Computed values

We ran GGA-PBEsol on Ir4Co [R-3m] (remark: without LO-TO splitting) and found that its highest-frequency Γ mode without LO–TO splitting is 275 cm-1.
We ran r²SCAN on ZrSnO4 [I-4m2] (remark: without LO-TO splitting) and found that its highest-frequency Γ mode without LO–TO splitting is 708 cm-1.
We ran r²SCAN on PdPt3 [I4/mmm] (remark: without LO-TO splitting) and found that its highest-frequency Γ mode without LO–TO splitting is 201 cm-1.
When Ca3Al2As4 [C2/c] (-2.4% biaxial strain in the (010) plane) is calculated with PET-MAD-S 1.6 (machine-learned potential) (remark: without LO-TO splitting), the highest-frequency Γ mode without LO–TO splitting is 384 cm-1.
We ran GGA-PBEsol on Cd6SSe2Te3 [P3m1] (remark: without LO-TO splitting) and found that its highest-frequency Γ mode without LO–TO splitting is 268 cm-1.
When CsYSe2 [P-3m1] is calculated with r²SCAN (remark: without LO-TO splitting), the highest-frequency Γ mode without LO–TO splitting is 207 cm-1.
When RbAuH2I4 [I222] is calculated with HISS (remark: without LO-TO splitting), the highest-frequency Γ mode without LO–TO splitting is 678 cm-1.
We ran r²SCAN on Ti2Ge2O7 [C2/m] (remark: doubtful: it relaxed to a cell whose proportions differ from the given one's by over 8%; without LO-TO splitting) and found that its highest-frequency Γ mode without LO–TO splitting is 1044 cm-1.
When PdGaSn [F-43m] is calculated with HSE (remark: without LO-TO splitting), the highest-frequency Γ mode without LO–TO splitting is 163 cm-1.
When IrGe2 [I4/mcm] is calculated with PET-OMat-S (machine-learned potential) (remark: without LO-TO splitting), the highest-frequency Γ mode without LO–TO splitting is 251 cm-1.
When Rb2PbSb2 [Ibam] is calculated with vdW-DF-C09 (remark: without LO-TO splitting), the highest-frequency Γ mode without LO–TO splitting is 150 cm-1.
When ScAlN2 [R3m] (at 12 GPa) is calculated with GGA-PBEsol (remark: without LO-TO splitting), the highest-frequency Γ mode without LO–TO splitting is 748 cm-1.